{"formula": "Ta-Ru-Fe-Tl compound TaRuFeTl", "sg": "F4̄3m", "xc": "HSE06 hybrid DFT", "longitudinal sound speed in the polycrystalline material [km/s]": 5.064, "transverse sound velocity vt of the polycrystalline aggregate [km/s]": 2.780, "Debye temperature (elastic) [K]": 371.4}
{"formula": "Sr-Tl compound Sr₃Tl", "sg": "P4/mmm", "case": "on the lattice of Sr3Al", "xc": "HSE12s", "G_VRH [GPa]": 11.49, "VRH Young's modulus [GPa]": 29.04, "elastic stiffness coefficient c11 [GPa]": 34.54, "elastic stiffness coefficient c12 [GPa]": 12.37, "elastic stiffness coefficient c13 [GPa]": 15.80, "elastic stiffness coefficient c33 [GPa]": 27.23}
{"formula": "Xe (xenon)", "sg": "P6₃/mmc", "case": "at 2 GPa", "xc": "DFT-LDA", "calculated direct gap Eg,dir [eV]": 5.858, "experimental value": "Xe (fcc, Fm-3m) at ambient pressure: band gap 9.3 eV"}
{"formula": "yttrium iron copper oxide (YFe₄Cu₃O₁₂)", "sg": "Im3̄", "case": "spins parallel", "xc": "DFT-LDA", "calculated energy band gap [eV]": 0.0}
{"formula": "C6H11NSe5", "sg": "P1", "case": "at 6 GPa", "xc": "r2SCAN+D3(BJ)", "average volume per atom [Å³ per atom]": 10}
{"formula": "ordered Ta₂Al₀.₅Ga₀.₅", "sg": "Cmmm", "xc": "LAK", "DOS within ~0.2 eV of EF [states/eV per atom]": 0.895}
{"formula": "In₄GaB₂Sb₇", "sg": "Imm2", "xc": "DFT (PBEsol)", "average volume per atom [Å³ per atom]": 28}
{"formula": "Ru-Co-Ni compound Ru₃Co₃Ni₂", "sg": "Immm", "xc": "DFT (PBEsol)", "incompressibility [GPa]": 272}